First-principles data

compound & system & theory & remark & energy required to break the bond at T = 0 K [eV] \\
\hline
Ru(CO)$_{3}$ + PF$_{3}$ dissociation channel of the isolated Ru(CO)$_{3}$(PF$_{3}$) molecule & - & ωB97M-V//ωB97X-D3(BJ) & not checked against measurements & 1.69 \\
the gas-phase dissociation PtI → Pt + I & - & r2SCAN-D4//ωB97X-D3(BJ) & not checked against measurements; includes a large, rough spin-orbit shift; a ground state's spin is unsure & 2.60 \\
the gas-phase dissociation BBrI → BBr + I & - & B2GP-PLYP-D3(BJ)//ωB97X-D3(BJ) & not checked against measurements & 2.07 \\
PCl$_{2}$ + NCO dissociation channel of the isolated PCl$_{2}$(NCO) molecule & - & CCSD(T)//ωB97X-D3(BJ) & not checked against measurements & 3.57 \\
gas-phase dissociation CF3OCF=CF2 → CF2CFO + CF3 & parent molecule: perfluoro(methyl vinyl ether) & ωB97M-V//ωB97X-D3(BJ) & not checked against measurements & 2.41 \\
gas-phase dissociation GeH2Me2 → GeHMe2 + H & - & PBE0-D3(BJ)//ωB97X-D3(BJ) & not checked against measurements & 3.48 \\
gas-phase dissociation AlMe(Me-amd) → AlMe + Me-amd & Me-amd: N,N'-dimethylacetamidinato & PBE0-D3(BJ)//ωB97X-D3(BJ) & not checked against measurements & 3.43 \\
RuBr(CO)$_{2}$ + CO dissociation channel of the isolated RuBr(CO)$_{3}$ molecule & - & r2SCAN-D4//ωB97X-D3(BJ) & not checked against measurements & 1.34 \\
fragmentation of SrO into strontium and oxygen atoms in the vapor phase & - & PBE0-D3(BJ)//ωB97X-D3(BJ) & not checked against measurements & 4.23 \\
gas-phase dissociation Nb(NtBu)(OH) → Nb(OH) + NtBu & - & B2GP-PLYP-D3(BJ)//ωB97X-D3(BJ) & not checked against measurements; a ground state's spin is unsure & 5.71 \\
the gas-phase dissociation iPr → CH3CH + CH3 & parent molecule: isopropyl radical & ωB97M-V//ωB97X-D3(BJ) & not checked against measurements; a ground state's spin is unsure & 4.23 \\
the gas-phase dissociation C2H5I → C2H5 + I & parent molecule: iodoethane & CCSD(T)//ωB97X-D3(BJ) & not checked against measurements & 2.31 \\
the gas-phase dissociation AlCl3(py) → AlCl3 + pyridine & py: pyridine & PBE0-D3(BJ)//ωB97X-D3(BJ) & not checked against measurements & 1.77 \\
gas-phase dissociation MoO2Cl(NMe2) → MoOCl(NMe2) + O & - & r2SCAN-D4//ωB97X-D3(BJ) & not checked against measurements; a ground state's spin is unsure & 6.84 \\
the gas-phase dissociation ReH2 → ReH + H & - & ωB97M-V//ωB97X-D3(BJ) & not checked against measurements; a ground state's spin is unsure & 2.48 \\
CoF$_{2}$ + NH$_{2}$ dissociation channel of the isolated CoF$_{2}$(NH$_{2}$) molecule & - & ωB97M-V//ωB97X-D3(BJ) & not checked against measurements & 1.51 \\
MgCl + NH$_{2}$ dissociation channel of the isolated MgCl(NH$_{2}$) molecule & - & PBE0-D3(BJ)//ωB97X-D3(BJ) & not checked against measurements & 3.33 \\
the gas-phase dissociation RhHCl2 → RhCl2 + H & - & PBE0-D3(BJ)//ωB97X-D3(BJ) & not checked against measurements; a ground state's spin is unsure & 2.27 \\
the gas-phase dissociation CHBr3 → CHBr2 + Br & - & ωB97M-V//ωB97X-D3(BJ) & not checked against measurements & 2.49 \\
reaction WOCl$_{3}$(g) → WOCl$_{2}$(g) + Cl(g) & - & PBE0-D3(BJ)//ωB97X-D3(BJ) & not checked against measurements; a ground state's spin is unsure & 3.78 \\
gas-phase dissociation MoO2(Me-amd)2 → MoO2(Me-amd) + Me-amd & Me-amd: N,N'-dimethylacetamidinato & r2SCAN-D4//ωB97X-D3(BJ) & not checked against measurements & 2.83 \\
reaction TaO(OH)(g) → Ta(OH)(g) + O(g) & - & CCSD(T)//ωB97X-D3(BJ) & not checked against measurements; spin-contaminated & 8.17 \\
gas-phase dissociation Cu(acac)2 → Cu(acac) + acac & acac: acetylacetonato & B2GP-PLYP-D3(BJ)//ωB97X-D3(BJ) & not checked against measurements & 2.63 \\
the gas-phase dissociation AsH2Me → AsHMe + H & - & CCSD(T)//ωB97X-D3(BJ) & not checked against measurements & 3.09 \\